Formula	Symmetry	Functional	Remark	Alloy formation enthalpy from the P4/mmm parent compounds LiBi and LiMg [meV per atom]
Li4Mg3Bi	Im-3m	PBEsol	doubtful: the cell and its end members may not have kept one structure	-62.57